Computed values

r²SCAN run on tetragonal Ti2GaGeTe2 [P-4m2, no. 115] finished: volume = 19.4 Å³/atom
r²SCANh run on RaZn7Sc16O32 [Cm] finished: volume = 12.2 Å³/atom
r²SCAN run on SrZn2P2 [P-3m1] finished: electronic permittivity by r2SCAN = 9.51
r²SCAN run on alpha-Zr [P63/mmc, no. 194] finished: magnetic moment = 0.00 μB/atom
HSE06+D3 run on CaCd2ZnTe4 [I-4] finished: volume = 34.0 Å³/atom
r²SCAN+rVV10 run on monoclinic Be3Cd2Se4S [P21, no. 4] finished: volume = 20.2 Å³/atom
a fit to the RPA's screening (on r²SCAN's bands) run on hexagonal B5O3N3 [P-62m, no. 189] finished: inverse range of the screening = 1.40 Å⁻¹
r²SCAN run on trigonal V2O5 [P3112, no. 151] finished: magnetic moment = 0.00 μB/atom
r²SCAN run on orthorhombic Pd3Ta2 [Pmmm, no. 47] finished: bulk modulus = 215 GPa
HSE run on cubic ZnSe finished: theoretical band gap = 2.47 eV [experiment: band gap 2.71 eV (zincblende, 300 K)]
r²SCAN run on orthorhombic NiNbB [Cmcm, no. 63], (111) facet, spin polarisation off finished: work function = 4.51 eV
GGA-PBEsol run on monoclinic Ti3Zr2N6 [C2/m, no. 12] finished: formation energy = -1.72 eV/atom
r²SCAN run on rhombohedral Ti8PdGe4Te8 [R-3m, no. 166], (0001) facet finished: surface energy = 0.24 J/m2
r²SCAN+rVV10 run on tetragonal Bi2Sr3BaO [I4mm, no. 107] finished: density = 6.07 g/cm³, energy above competing phases = -2 meV/atom, cohesive energy = 4.05 eV/atom
HSE run on orthorhombic LuTe2 [Pnnm, no. 58] finished: theoretical least direct gap = 1.53 eV, theoretical band gap with spin-orbit coupling = 0.56 eV
r²SCAN run on orthorhombic BiNaSiO5 [Pna21, no. 33] finished: magnetic moment = 0.00 μB/atom